First-principles data

Compound & Space group & Theory & Result \\
\hline
Ga2Al7As9 & P3m1 & r2SCAN+rVV10 & shear modulus 45 GPa; Young's modulus 114 GPa \\
tetragonal UCo$_{2}$B$_{2}$(116) & #139 & r2SCAN & surface energy 2.28 J/m² \\